Computed values

monoclinic HgCdZn₂S₃Se (Pm, monoclinic), +1.2% biaxial strain in the (001) plane | r2SCAN meta-GGA | average volume per atom: 23.5 Å³ per atom
tetragonal Cu₃Fe₂ (I4/mmm, tetragonal) | EAM (force field) | c44: 69.02 GPa | Poisson's ratio νH in the Hill approximation: 0.366 | longitudinal wave velocity of the polycrystalline aggregate: 4.615 km/s | polycrystalline transverse sound velocity: 2.124 km/s | θD^el: 311.7 K
trigonal Ca₃N₂ (P3̄m1, trigonal), -2.4% biaxial strain in the (10-10) plane | SOGGA | computed band-gap energy: 1.67 eV [measured: unstrained Ca3N2 (α, anti-bixbyite, Ia-3): band gap = 1.55 eV]
BeHg3S2Se2 (Fmm2), +2% biaxial strain in the (001) plane | r2SCAN meta-GGA (remark: without LO-TO splitting) | top zone-centre optical mode: 520 1/cm
cubic Ni₃W (Pm3̄m, cubic) | OFR2 | average volume per atom: 11.7 Å³ per atom
monoclinic SnMgO₃ (C2/m, monoclinic) | r2SCAN meta-GGA | average Mg-site bond length (6 nearest neighbors): 2.161 Å
monoclinic Bi₂As₃P₃S₁₂ (Pm, monoclinic) | rVV10 (remark: doubtful: the cell and its end members may not have kept one structure) | ΔH_mix relative to BiAs₃S₆ (P21/m) and BiP₃S₆ (P21/m): 5.102 meV per atom
triclinic GaHg₂CuTeSe₂S (P1, triclinic) | r2SCAN meta-GGA | average volume per atom: 25.9 Å³ per atom
hexagonal WNbGe (P6̄2m, hexagonal) | PET-OMAD-S (machine-learned potential) | average volume per atom: 15.8 Å³ per atom
tetragonal Zn₂AuY₃ (P4/mmm, tetragonal) | DFT (PBEsol) | electron-phonon resistivity at 300 K: 60.9 μΩ cm
L12 Ru₃Nb (Pm3̄m, cubic), +2% uniaxial strain along [001] | PET-OMAD-S (machine-learned potential) | average volume per atom: 14.3 Å³ per atom
orthorhombic Al₂PtCu (Pmmm, orthorhombic), on the lattice of IrPtAl2 | HSE06 hybrid DFT | computed band-gap energy: 0.00 eV
trigonal Ga₂PdRh₃ (P3̄m1, trigonal) | DFT (PBEsol) | c33: 376.8 GPa | c44: 66.36 GPa | Poisson's ratio νH in the Hill approximation: 0.373 | longitudinal wave velocity of the polycrystalline aggregate: 5.187 km/s | polycrystalline transverse sound velocity: 2.332 km/s | θD^el: 327.0 K
hexagonal SnGe (P6̄m2, hexagonal), +1.5% uniaxial strain along [0001] | HSE06 hybrid DFT | computed band-gap energy: 0.00 eV
orthorhombic VMgO₃ (Cmcm, orthorhombic), -2% uniaxial strain along [001] | DFT (PBEsol) | lowest optical-branch frequency at the BZ center (negative for an imaginary mode): 90.60 1/cm
tetragonal GeSn₄SeTe₄ (I4mm, tetragonal) | optB88-vdW | electron effective mass m*: 0.22 m_0
monoclinic Pt₂Sr₂Si₃Ge₃ (C2, monoclinic) | r2SCAN meta-GGA | average volume per atom: 19.6 Å³ per atom
orthorhombic Sc₄S₃O₄ (Amm2, orthorhombic) | DFT (PBEsol) | highest Gamma-point phonon wavenumber of the calculated cell: 596.0 1/cm
monoclinic ZrSe₂ (C2/m, monoclinic) | DFT (PBEsol) | modulus of rigidity (Hill average): 29.78 GPa | Young's modulus (Voigt–Reuss–Hill average): 72.82 GPa | Poisson's ratio νH in the Hill approximation: 0.223 | longitudinal wave velocity of the polycrystalline aggregate: 3.874 km/s | polycrystalline transverse sound velocity: 2.314 km/s
Ga3Al4P7 (R3m) | r2SCAN meta-GGA | lowest optical-branch frequency at the BZ center (negative for an imaginary mode): 49.59 1/cm | κl,avg (300 K): 45.27 W/(m·K) | lattice contribution to the thermal conductivity normal to the c axis at 300 K: 54.10 W/(m·K) | c-axis κ_lat at 300 K: 27.60 W/(m·K) | orientation-averaged phonon thermal conductivity at 300 K for isotopically pure material: 46.33 W/(m·K)
trigonal AlAgSe₂ (P3m1, trigonal) | r2SCAN meta-GGA | ΔE relative to I4̄2d: 96.45 meV per atom
monoclinic SnK₂SeTe (P2₁/m, monoclinic) | DFT-LDA | formation enthalpy: -0.83 eV atom⁻¹
cubic WRb₃S₄ (I4̄3m, cubic) | r2SCAN meta-GGA | crystallographic density Dx: 3.674 g/cm3 | average nearest-neighbour interatomic distance: 2.627 Å | lattice parameter a: 8.010 Å | mean Rb–neighbor distance (4 nearest neighbors): 3.271 Å
tetragonal CuO (P4₂/mmc, tetragonal), -0.8% uniaxial strain along [100] | WC | computed band-gap energy: 0.00 eV
TiRu2Ge (Fm-3m) | DFT (PBEsol) | formation enthalpy: -0.72 eV atom⁻¹
hexagonal Nb₂Ca₄O₉ (P6₃/m, hexagonal) | r²SCAN+D3(BJ) | average volume per atom: 13.7 Å³ per atom
tetragonal BiIn₂P (P4̄m2, tetragonal) | vdW-DF3-opt1 (remark: doubtful: it includes the strain energy of another functional's geometry) | ΔH_mix relative to InP (F4̄3m) and InBi (F4̄3m): 75.60 meV per atom
monoclinic AlGaIn₂As₃P (Cm, monoclinic), +1% biaxial strain in the (001) plane | rev-vdW-DF2 | computed band-gap energy: 0.33 eV
Rb2MoO2S2 (C2/c) | SevenNet-l3i5 (machine-learned potential) (remark: without LO-TO splitting) | top zone-centre optical mode: 831 1/cm
tetragonal Ag₂PS₄ (I4̄2m, tetragonal) | HSE06 hybrid DFT | electronic density of states near the Fermi level (within about 0.2 eV): 0.436 states/eV per atom
stannite Cu2ZnSiTe4 (I-42m) | PET-OMat-S (machine-learned potential) | average volume per atom: 27.3 Å³ per atom
monoclinic AlZn₃Sr₂ (Cm, monoclinic) | HSE06 hybrid DFT | average volume per atom: 24.9 Å³ per atom